Computed values

* an As dangling bond (backed by three Ga) with added H near the interface of HfO2 on GaAs(110), 1.1 Å into the GaAs from interface 2, the lower (110) face of GaAs against HfO2: DFT-HSE06 (remark: one site in one model; a lower structure may be missing; not checked against measurements) Eb,H (positive if bound) w.r.t. interstitial H 6.4 Å into GaAs at EF = EV(GaAs) 1.56 eV, H binding energy, interstitial reference 6.4 Å into the GaAs (positive = bound), EF at the GaAs midgap 1.68 eV, H binding energy, interstitial reference 6.4 Å into the GaAs (positive = bound), n-type limit with EF at the GaAs CBM 0.68 eV